Simulation summary

DFT (PBEsol) predicts that the band of the Si-H stretch of SiH2 bonded to two Si (2 modes per cell) at the reacting site after the step Si2H6(g) → Si2H5* + H* (at two bonded surface atoms (bare Si and bare Si)) on otherwise H-terminated Si(110) (lateral cell size 1.3 nm²) (remark: the product may have lower forms) has an avg. bond length (stretching bonds) of 1.507 Å.